DFT results

Cu2ZnGeS2Te2 [C2, #5] by r²SCAN -> electron effective mass m* 0.09 m0
ScIn2YN4 [Pmm2] by HSE06 -> calculated E_gap 1.9 eV
Pt2Al3 [P63/mmc, #194], at a pressure of 6 GPa by LAK -> DOS near EF (about ±0.2 eV) 0.371 states/eV per atom
Nb2Ni [Cmmm, #65], atomic ordering with Cmmm symmetry by RPA@r2SCAN -> energy relative to the ordered Fmmm structure 87.19 meV/atom
Na2ZnGeTe4 [I-4, #82], lattice parameters set to Na2ZnSnTe4 values by B3LYP -> calculated smallest valence-to-conduction band gap at the same k-point 2.234 eV
Cd3Mg5Te8 [R3m, #160] by PBEsol -> formation energy -0.7 eV/atom
WMo [Cmm2, #35], +2% equibiaxial strain in (001) by EAM (force field) -> atomic volume 16 Å³ per atom
Fe2Pt5Zn [I4/mmm, #139], lattice parameters set to Fe2Ni5Zn values by PBEsol+DMFT -> calculated E_gap 0.0 eV
CaIrPd [Imma, #74] by PBEsol -> formation energy -0.5 eV/atom
SiSn [P3m1, #156], -1.5% equibiaxial strain in (0001) by HSE06 -> calculated smallest valence-to-conduction band gap at the same k-point 1.285 eV
TaMnRh2 [P4/mmm, #123] by PBEsol -> DOS near EF (about ±0.4 eV) 0.862 states/eV per atom, near-EF spin polarization 28.28 %, Hill-averaged shear modulus GH 82.83 GPa, Hill-averaged Young's modulus 221.3 GPa, elastic stiffness constant C11 317.8 GPa, elastic stiffness constant C12 147.3 GPa
MgZrPd2 [Cmmm], +4.5% biaxial strain in the (100) plane by r²SCAN (remark: doubtful) -> unit-cell parameter b 14.28 Å, c 3.162 Å, D_calc 7.611 g/cm³, minimum distance from Zr to its nearest neighbors 2.857 Å, longest center-to-vertex distance in the Zr coordination polyhedron 3.590 Å
In3Al3P2As4 [P3m1, #156] by HSE06 -> lattice constant a 4.109 Å, c 20.23 Å, D_calc 4.418 g/cm³, mean NN distance 2.481 Å, minimum distance from In to its nearest neighbors 2.559 Å, longest center-to-vertex distance in the In coordination polyhedron 2.637 Å
orthorhombic barium metasilicate, at a pressure of 6 GPa by SCAN+rVV10 -> calculated E_gap 5.7 eV
Ga8AsP3Sb4 [C2] by PBEsol -> atomic volume 24 Å³ per atom
ScPd2Li [Fm-3m] by AM05 -> atomic volume 15 Å³ per atom
Rh5Co [P-3m1, #164] by PBEsol -> compression modulus 280 GPa
CaAu5Si2 [Immm, #71], +1% [010] uniaxial strain by PBEsol -> DOS near EF (about ±0.2 eV) 0.323 states/eV per atom, elastic strain energy 0.883 meV/atom, applied uniaxial stress (σ > 0 for tension) 1.508 GPa
TiRu6Si5 [Cmmm], -0.5% uniaxial strain along [010] by PBEsol -> DOS near EF (about ±0.4 eV) 0.201 states/eV per atom, elastic strain energy 0.297 meV/atom, applied uniaxial stress (σ > 0 for tension) -1.488 GPa
WPdNi2Ge2 [P4mm, #99] by optPBE-vdW -> DOS near EF (about ±0.2 eV) 0.765 states/eV per atom
MgSnCSe [Pmm2, #25] by r²SCAN -> energy relative to the ordered I212121 structure -6.283 meV/atom
LuSF [P4/nmm, #129] by PBEsol -> elastic stiffness constant C33 203.1 GPa, elastic stiffness constant C44 60.92 GPa, Poisson's ratio (Voigt–Reuss–Hill average) 0.271, vL (polycrystal) 4.992 km s⁻¹, S-wave velocity of the polycrystalline material 2.797 km s⁻¹, elastic-constant Debye temperature TD 376.2 K
Co2MnAl4 [I4mm, #107] by r²SCAN (remark: not the ground state; doubtful) -> atomic volume 13 Å³ per atom
CdZn2SeTe2 [P3m1, #156], +0.75% [11-20] uniaxial strain by WC -> atomic volume 28 Å³ per atom